Simulation summary

Q: What does transition-state theory on ωB97M-V//r²SCAN+rVV10 with a CCSD(T) cluster correction give for the etch step (*O)3Si(OH) + H2O(g) + H2O(g) → (*O)2Si(OH)2 + *OH + H2O(g) (H2O breaking the Si-O back bond, with a second H2O as the proton's relay) on amorphous SiO₂ with an OH coverage of 4.1 nm⁻² (four-coordinate silicon site, initial bond distances to oxygen 1.59, 1.61, 1.64 and 1.65 Å, 1.45 nm² cell) (remark: r2SCAN+rVV10 missed its lab check on barriers; a higher saddle may lie on the way; one patch of a glass that a learned potential made; one site of one small amorphous model; the surface is metastable, as it has a lower form)?
A: The log10 of the rate constant (s⁻¹) from the adsorbed state at 25 °C is -12.2, the log10 of the rate constant (s⁻¹) from the adsorbed state at 250 °C is -2.2 and the log10 of the rate constant (s⁻¹) from the adsorbed state at 600 °C is 3.1.

Task: estimate the transition-state theory on rev-vdW-DF2//r²SCAN+rVV10 result for the etch step (*Si)SiCl3 → *SiCl + SiCl2(g) (SiCl2 leaving; once the site has reacted with 2 HCl) on (100)-(2×1) Si₀.₅Ge₀.₅ with one Cl on each dimer atom (1.22 nm² surface cell) (remark: r2SCAN+rVV10 missed its lab check on barriers; includes the strain of a crowded layer; one random arrangement of the alloy).
Answer: log10 of the rate coefficient for barrier crossing in s⁻¹ at 25 °C -9.6, log10 of the rate coefficient for barrier crossing in s⁻¹ at 250 °C 0.1 and log10 of the rate coefficient for barrier crossing in s⁻¹ at 600 °C 5.3

Q: What does transition-state theory on ωB97M-V//r²SCAN+rVV10 with a CCSD(T) cluster correction give for the reaction SiH2Cl* + H* → SiH2* + HCl(g) (elimination from an adsorbed fragment; the group's Cl leaves with the other site's H, and its Si atom bonds to that site) at neighbouring atoms of two dimers in one row (Si-SiH2Cl and Si-H) on H-terminated Si(001)-(2×1) except at the reaction site (2.36 nm² surface cell) (remark: not checked against measurements)?
A: The decadic logarithm of the kinetic constant in 1/s from the starting configuration of the reaction path at 400 °C is -10.5, the decadic logarithm of the kinetic constant in 1/s from the starting configuration of the reaction path at 600 °C is -5.0, the decadic logarithm of the kinetic constant in 1/s from the starting configuration of the reaction path at 800 °C is -1.6 and the decadic logarithm of the kinetic constant in 1/s from the starting configuration of the reaction path at 1000 °C is 0.8.

Task: estimate the transition-state theory on r²SCAN+rVV10 result for the reaction O-H* + AlMe2Cl → O-AlMeCl* + CH4 (first ligand exchange) on hydroxylated α-Al₂O₃(0001) with 15.3 bridging OH/nm² (1.37 nm² surface cell) (remark: this method missed its lab check on barriers).
Answer: log10 of the rate constant in s⁻¹ from the adsorbed state at 100 °C 5.5, log10 of the rate constant in s⁻¹ from the adsorbed state at 200 °C 7.0, log10 of the rate constant in s⁻¹ from the adsorbed state at 300 °C 8.0 and log10 of the rate constant in s⁻¹ from the adsorbed state at 400 °C 8.7